{"formula": "ZnAl2O4 spinel", "sg": "Fd-3m", "case": "(110) surface, ending in half a plane of Al over O", "xc": "r2SCAN meta-GGA", "occupied surface-state level above the bulk VBM [eV]": 0.84, "depth of empty surface states below the conduction band minimum [eV]": 1.92, "isotropic part of the surface stress tensor (positive for tension) [N/m]": -0.2}
{"formula": "anti-CdI2-type tantalum hemicarbide", "case": "dilute-limit Ga incorporation", "xc": "r2SCAN meta-GGA", "remark": "it replaces Ta; with a chemical potential of -0.64 eV for the replaced atom", "enthalpy of solution from the pure element [eV]": 2.17}
{"formula": "BaPd2Se4", "sg": "P21/m", "case": "(010) surface, ending in half a plane of PdSe2 over BaPdSe2, from the bulk band edges", "xc": "HSE06 hybrid DFT", "EA [eV]": 4.5}
{"formula": "orthorhombic Gd2Ni2In(001)", "sg": "Cmmm", "case": "Ni2In-terminated, with 2 Gd beneath", "xc": "r2SCAN meta-GGA", "WF [eV]": 4.3}
{"formula": "C14 Laves phase DyOs2(0001)", "case": "terminated by half a layer of Os, with Dy beneath", "xc": "r2SCAN meta-GGA", "WF [eV]": 2.7}
{"formula": "HfI4", "sg": "C2/c", "case": "interstitial Li", "xc": "r²SCAN+rVV10 with HSE06 band edges", "remark": "further charges may be stable", "(1+/0) CTL above the VBM [eV]": 2.13, "(1+/0) CTL below the CBM [eV]": 0.73}
{"formula": "beta-gallium oxide", "case": "defect pair of gallium-site indium and a vacant gallium site (In_{Ga}–Va_{Ga})", "xc": "r2SCAN meta-GGA", "remark": "In_Ga–v_Ga(+1) can rearrange into a lower defect; In_Ga–v_Ga can rearrange into a lower defect; the host may rearrange around In_Ga–v_Ga(+1); v_Ga(+1) can rearrange into a lower defect; the host may rearrange around v_Ga(+1); v_Ga can rearrange into a lower defect", "binding energy for In_{Ga}^0 + Va_{Ga}^1+ → (In_{Ga}–Va_{Ga})^1+ (positive means attraction) [eV]": -0.51}
{"formula": "corundum (alumina)", "case": "defect pair of aluminum-site carbon and aluminum-site germanium (C_{Al}–Ge_{Al})", "xc": "HSE06 hybrid DFT", "metastable (0/1−) CTL above the VBM [eV]": 5.38, "metastable (0/1−) CTL below the CBM [eV]": 2.72}
{"formula": "B20 RuGe", "sg": "P213", "case": "Si on Ge's site, in the growth that favours it most", "xc": "r²SCAN with HSE06 band edges", "energy of defect formation with the Fermi level at the gap centre [eV]": 0.11}
{"formula": "3C-silicon carbide", "case": "phosphorus hopping between interstitial positions, charge state +1, unpaired electrons: 2", "xc": "HSE06 hybrid DFT", "remark": "If the spin changes on the way, to 0 unpaired electrons, the barrier in HSE06 could be as low as 2.20 eV; this method missed its lab check", "E_mig for diffusion in three dimensions [eV]": 2.33}
{"formula": "orthorhombic copper germanium sulfide (Cu2GeS3)", "sg": "Imm2", "case": "dilute-limit Ga incorporation", "xc": "r2SCAN meta-GGA", "remark": "it replaces Ge; with a chemical potential of 0.0 eV for the replaced atom", "enthalpy of solution from the pure element [eV]": -1.29}
{"formula": "orthorhombic GdRu2SiC", "sg": "Cmcm", "case": "dilute-limit P incorporation", "xc": "r2SCAN meta-GGA", "remark": "it replaces Si; with a chemical potential of -2.25 eV for the replaced atom", "enthalpy of solution from the pure element [eV]": -2.82}
{"formula": "tetragonal thorium nitride iodide (ThNI)", "sg": "P4/nmm", "case": "thorium-site manganese (Mn_{Th})", "xc": "DD-RSH-CAM", "(1−/2−) CTL above the VBM [eV]": 2.31, "(1−/2−) CTL below the CBM [eV]": 1.99}
{"formula": "orthorhombic Cu2SnO3(051)", "sg": "Imm2", "case": "terminated by O (out of SnO), with Cu beneath", "xc": "r2SCAN meta-GGA", "WF [eV]": 5.4}
{"formula": "Sr3Ga4O9", "sg": "P-1", "case": "Sr on Ga's site, site 2i at 0.25 0.75 0.44", "xc": "HSE06 hybrid DFT", "zero-phonon energy for electron capture at a centre of charge 0 [eV]": 2.71, "relaxation energy for electron capture in charge state 0 [eV]": 1.33, "mean energy of the phonons coupled to electron capture by a center of charge 0 [meV]": 46, "HR factor S, lower limit (e⁻ capture, charge state 0)": 28.9, "classical NMP barrier (e⁻ capture, initial charge state 0) [eV]": 0.36, "peak emission energy Eem for electron capture at charge 0 (if radiative) [eV]": 1.38}
{"formula": "tetragonal Cd4BeS5", "sg": "I-4", "case": "hydrogen in an interstitial position (H_{i}), optimal growth conditions for forming the defect", "xc": "r²SCAN with HSE06 band edges", "formation energy at the VBM for charge state +1 [eV]": 0.15, "formation energy at the VBM for charge state -1 [eV]": 4.23}
{"formula": "tetragonal Hf2Pd2InSb(001)", "sg": "I-42d", "case": "Hf2InSb-terminated, with 2 Pd beneath, from the bulk band edges", "xc": "r2SCAN meta-GGA", "ionization energy [eV]": 4.3}
{"formula": "monoclinic strontium thiocyanate (Sr(SCN)2)", "sg": "C2/c", "case": "nitrogen-site oxygen (O_{N}), at the chemical potentials of the host's decomposition phases", "xc": "r²SCAN with HSE06 band edges", "energy of defect formation with the Fermi level at the gap centre [eV]": 1.76}
{"formula": "monoclinic PbTi2O6", "sg": "C2/m", "case": "vacant titanium site (Va_{Ti})", "xc": "r²SCAN with HSE06 band edges", "(1+/0) CTL above the VBM [eV]": 1.50, "(1+/0) CTL below the CBM [eV]": 0.73, "(0/1−) CTL above the VBM [eV]": 1.52, "(0/1−) CTL below the CBM [eV]": 0.71, "(1−/2−) CTL above the VBM [eV]": 1.94, "(1−/2−) CTL below the CBM [eV]": 0.28}
{"formula": "tetragonal SmMg2H7(101)", "sg": "P4_12_12", "case": "terminated by half a layer of H, with MgH2 (out of Mg2H3), Mg2H2 (out of Mg2H3) and Mg beneath, from the bulk band edges", "xc": "HSE06 hybrid DFT", "remark": "4f levels left out", "EA [eV]": 1.9}
{"formula": "tetragonal Mg3CdTe4", "sg": "P-4m2", "case": "cadmium-on-tellurium antisite (Cd_{Te}), Wyckoff position 2g (0, 0.5, 0.63)", "xc": "r²SCAN+rVV10 with HSE06 band edges", "number of singly occupied orbitals in the +2 charge state": 0.00, "number of singly occupied orbitals in the +1 charge state": 1, "number of singly occupied orbitals in the 0 charge state": 0.00, "number of singly occupied orbitals in the -1 charge state": 1, "number of singly occupied orbitals in the -2 charge state": 0.00}
{"formula": "wurtzite-stannite Cu2CdSiSe4", "case": "cadmium-on-copper antisite (Cd_{Cu})", "xc": "r²SCAN with HSE06 band edges", "remark": "further charges may be stable", "(1+/0) CTL above the VBM [eV]": 1.55, "(1+/0) CTL below the CBM [eV]": 0.02}
{"formula": "tetragonal ZrRh2Pt(001)", "sg": "P4/mmm", "case": "ZrPt-terminated, with 2 Rh beneath and, on the other side, terminated by 2 Rh, with ZrPt beneath", "xc": "r2SCAN meta-GGA", "mean surface energy γ [J m⁻²]": 2.50, "mean surface stress (fxx + fyy)/2 (tension positive) [N/m]": 2.0}
{"formula": "CuAu-type InGaP2", "case": "hydrogen in an interstitial position (H_{i})", "xc": "HSE06 hybrid DFT", "(1+/1−) CTL above the VBM [eV]": 1.28, "(1+/1−) CTL below the CBM [eV]": 0.49}